Calculated properties

When rhombohedral MgAg3Al3 (R-3) is calculated with r2SCAN, the Im ε_inter at ħω = 3 eV is 18 and the Im ε_inter at ħω = 5 eV is 3.3.
We ran r2SCAN on La2YSbO7 (Imma) and found that its hole effective mass along the a axis is 0.74 m_0, its m_h* (∥ b) is 2.2 m_0 and its m_h* along c is 3.8 m_0.
We ran r2SCAN on LaRh5SbP2 (P4/mmm) and found that its modulus of rigidity (G) is 25.9 GPa, its tensile modulus is 73.7 GPa, its Poisson ratio is 0.42, its density ρ is 8.42 g/cc, its bulk modulus of elasticity is 158 GPa and its elastic anisotropy (universal index) is 22.
We ran r2SCAN + SOC on orthorhombic strontium orthogermanate (Fddd) and found that its valence-band spin splitting is 0.00 meV, its spin-splitting parameter α of the valence band is 0.00 eV Å, its conduction band spin-splitting energy is 0.00 meV and its spin-splitting coefficient α for conduction electrons is 0.00 eV Å.